Simulation summary

formula & symmetry & theory & remark & result \\
\hline
HoPtAl & Pnma & r²SCAN & 4f moments left out & net magnetic moment μ 0.00 μB per atom \\
ZnGa$_6$GeP$_8$ & P$\bar{4}$2m & r²SCAN & - & average volume per atom 20.2 Å³/atom \\
BaNbO$_3$(110)/Nb$_3$Al$_2$C(110) interface & - & r2SCAN+rVV10 & - & interfacial work of separation 2.09 J/m2; shortest interatomic distance across the interface 2.04 Å; work function difference (BaNbO$_3$ minus Nb$_3$Al$_2$C) -1.24 eV \\
tetragonal germanium dioxide (100)/silicon carbide (100) (F$\bar{4}$3m) interface, coincidence cell 2 & - & r2SCAN+rVV10 & - & shortest interatomic distance across the interface 1.63 Å; dipole potential step across the interface -0.932 eV \\
KLaO$_2$ & P6$_3$/mmc & HSE & - & theoretical smallest direct gap 5.28 eV; theoretical band gap with SOC 5.21 eV \\
a-Al$_2$O$_3$ with a MoTa metal gate & - & r²SCAN & a learned potential made the glass; this method failed a lab check: effective work function on HfO₂ & WF_eff 3.90 eV \\
V on InP(001) & - & r2SCAN with HSE06 band edges & this method failed a lab check: a barrier's change between two contacts on one III–V crystal; this method failed a lab check: a barrier's change between two nitrides or other such compounds on Si or Ge & electron barrier height 0.471 eV; hole barrier height 0.865 eV \\
P42/mnm SnO2(110) on P42/mnm ZnF2(110) & - & r2SCAN+rVV10 & - & interfacial work of separation 2.17 J/m2; shortest interatomic distance across the interface 1.95 Å; dipole potential step across the interface 0.0800 eV \\